Simulation summary

Cu2O(100) with 5.6 bridging OH per nm² (a model of copper's native oxide) versus amorphous Si3N4 with 4.3 NH2 and 4.3 NH per nm², initial uptake of MoF6 with no inhibitor, precursor at 10 Pa
functional: transition-state theory on optB88-vdW//r2SCAN+rVV10 (no better than guessing on published processes)
remark: r2SCAN+rVV10 missed its lab check on sticking probabilities; first steps on ideal surfaces, not a film's selectivity; one patch of a glass that a learned potential made; the limits are for a further step that takes 1 s or no time; the slab has a lower form; this approach missed its lab check on selectivity
lower limit of log10(uptake rate on oxidized Cu / uptake rate on Si3N4) at 550 °C: 1.4
upper estimate of the log10 relative uptake rate, surface-oxidized Cu versus Si3N4, at 550 °C: 2.4